* AlBN2 (space group P-4m2), (100) surface, 4.2 Å film: LDA valence band maximum below the vacuum level 5.61 eV
* BaCaCdSb2 (barium calcium cadmium antimonide) (space group Cmc21), (100) surface, 7.1 Å film: WC valence band maximum below the vacuum level 3.39 eV
* cadmium sulfide (space group R3m), (11-20) surface, 6.2 Å film: HSE12s valence band maximum below the vacuum level 6.66 eV; vs observed: CdS (P63mc): ionisation energy 7.21 eV
* lead sesquioxide (space group P21/c), (001) surface, 3.6 Å film: r2SCAN valence band maximum below the vacuum level 5.72 eV
* indium arsenate (space group I41/amd), (110) surface, 9.7 Å film: HSE06 valence band maximum below the vacuum level 9.06 eV
* WMoS3Se, sheet: HSE06 (remark: doubtful) valence band maximum below the vacuum level 5.91 eV
* CaMnF6 (calcium manganese fluoride) (space group C2/m), (010) surface, 14.3 Å film: PBEsol valence band maximum below the vacuum level 7.15 eV
* CaPtH4 (calcium platinum hydride) (space group Immm), (100) surface, 3.9 Å film: HSE06 valence band maximum below the vacuum level 6.68 eV
* NaCuC2 (space group P4/mmm), (110) surface, 10.5 Å film: r2SCAN valence band maximum below the vacuum level 5.24 eV
* MgPb2Sn2Se5 (magnesium lead tin selenide) (space group Imm2), (100) surface, 8.3 Å film: BLYP valence band maximum below the vacuum level 4.27 eV
* strontium metatantalate (space group P-31m), (11-20) surface, 10.6 Å film: r2SCAN+D3(BJ)-ATM valence band maximum below the vacuum level 7.99 eV
* germanium phosphide (space group R-3m), two-dimensional (2D) nanosheet, 2 layers: MS1 valence band maximum below the vacuum level 5.41 eV